First-principles data

crystal; case; functional; result
Mg and Zr co-doped wurtzite GaN (8.33% and 8.33% of cation sites, respectively); (0001) epitaxial film, -2% biaxial strain, alloy modeled by one Ga40Mg4Zr4N48 SQS; r²SCAN+rVV10; "CN_eff(Ga) 4.0; average bond length l_av of Ga 1.932 angstrom; CN_eff(Mg) 4.0; average bond length l_av of Mg 2.033 angstrom; CN_eff(Zr) 4.0; average bond length l_av of Zr 2.045 angstrom"
ZB GaN containing 33.3% zinc and 16.7% niobium (cation basis); zero external stress, random alloy modelled by one Ga24Zn16Nb8N48 SQS; r²SCAN+rVV10; "CN_eff(Ga) 3.9; average bond length l_av of Ga 1.944 angstrom; CN_eff(Nb) 3.9; average bond length l_av of Nb 1.944 angstrom; CN_eff(Zn) 3.8; average bond length l_av of Zn 2.020 angstrom"
calcium and tantalum co-doped GaN, rocksalt phase, at 4.17% and 2.08% of the cation sites, respectively; zero external stress, random alloy modelled by one Ga45Ca2TaN48 SQS; r²SCAN+rVV10; "CN_eff(Ga) 5.9; average bond length l_av of Ga 2.111 angstrom; CN_eff(Ta) 6.0; average bond length l_av of Ta 2.094 angstrom; CN_eff(Ca) 6.0; average bond length l_av of Ca 2.296 angstrom"
scandium-doped wurtzite GaN (8.33% of cation sites); (0001) epitaxial film, -2% biaxial strain, alloy modeled by one Ga44Sc4N48 SQS; r²SCAN+rVV10; "CN_eff(Ga) 4.0; average bond length l_av of Ga 1.930 angstrom; CN_eff(Sc) 4.0; average bond length l_av of Sc 2.044 angstrom; CN_eff(N) 4.0; average bond length l_av of N 1.936 angstrom"
rock salt Ga0.75Sc0.25N with Lu on 16.7% of the cation sites; stress-free, one quasi-random Ga28Sc12Lu8N48 cell; r²SCAN+rVV10; "CN_eff(Ga) 5.6; average bond length l_av of Ga 2.139 angstrom; CN_eff(Sc) 5.9; average bond length l_av of Sc 2.215 angstrom; CN_eff(Lu) 5.9; average bond length l_av of Lu 2.269 angstrom"
wurtzite GaN with Gd on 8.33% of the cation sites; stress-free, one quasi-random Ga44Gd4N48 cell; r²SCAN+rVV10; "CN_eff(Ga) 4.0; average bond length l_av of Ga 1.953 angstrom; CN_eff(Gd) 4.0; average bond length l_av of Gd 2.229 angstrom; CN_eff(N) 3.8; average bond length l_av of N 1.961 angstrom"
Ca and Sn co-doped wurtzite GaN (12.5% and 12.5% of cation sites, respectively); zero external stress, random alloy modelled by one Ga36Ca6Sn6N48 SQS; r²SCAN+rVV10; "CN_eff(Ga) 3.9; average bond length l_av of Ga 1.955 angstrom; CN_eff(Sn) 4.0; average bond length l_av of Sn 2.064 angstrom; CN_eff(Ca) 4.0; average bond length l_av of Ca 2.265 angstrom"
yttrium-doped wurtzite GaN (33.3% of cation sites); (0001) epitaxial film, +1% biaxial strain, alloy modeled by one Ga32Y16N48 SQS; r²SCAN+rVV10; "CN_eff(Ga) 3.9; average bond length l_av of Ga 1.980 angstrom; CN_eff(Y) 4.1; average bond length l_av of Y 2.242 angstrom; CN_eff(N) 3.6; average bond length l_av of N 2.029 angstrom"
rock salt GaN with compensating vacancies on 4.17% of the cation sites and compensating vacancies on 4.17% of the N sites; no external stress, supercell composition Ga46N46; r²SCAN+rVV10; "CN_eff(Ga) 5.4; average bond length l_av of Ga 2.074 angstrom; CN_eff(N) 5.3; average bond length l_av of N 2.074 angstrom"
ZB GaN containing 8.33% magnesium and 8.33% silicon (cation basis); zero external stress, random alloy modelled by one Ga40Mg4Si4N48 SQS; r²SCAN+rVV10; "CN_eff(Ga) 4.0; average bond length l_av of Ga 1.942 angstrom; CN_eff(Si) 3.9; average bond length l_av of Si 1.774 angstrom; CN_eff(Mg) 4.0; average bond length l_av of Mg 2.028 angstrom"
wurtzite GaN with Sc on 33.3% of the cation sites, with the dopants filling whole columns along c; stress-free, Ga32Sc16N48 cell; r²SCAN+rVV10; "CN_eff(Ga) 4.0; average bond length l_av of Ga 1.957 angstrom; CN_eff(Sc) 4.0; average bond length l_av of Sc 2.080 angstrom; CN_eff(N) 3.9; average bond length l_av of N 1.990 angstrom"
Sc-doped layered hexagonal GaN (41.7% of cation sites, layers held flat); pinned to the wurtzite polymorph's (0001) surface mesh, biaxial in-plane strain of +2%, cation disorder from a single Ga28Sc20N48 SQS; r²SCAN+rVV10; "CN_eff(Ga) 3.5; average bond length l_av of Ga 1.940 angstrom; CN_eff(Sc) 4.4; average bond length l_av of Sc 2.091 angstrom; CN_eff(N) 3.8; average bond length l_av of N 1.997 angstrom"